First-principles data

Crystal  Space group  Functional  Remark  Surface energy [J/m2]
(001)-oriented La16RePd15Sb32 surface  #121  r²SCAN+rVV10  -  1.1
(301)-oriented Rb8Na16NbSb7Se32 surface  #121  r2SCAN  perhaps lowered by a distortion  0.3
(010)-oriented K2SrCdSb2 surface  #26  r²SCAN+rVV10  -  0.3
(120)-oriented Sc3Si surface  #86  r2SCAN  -  1.3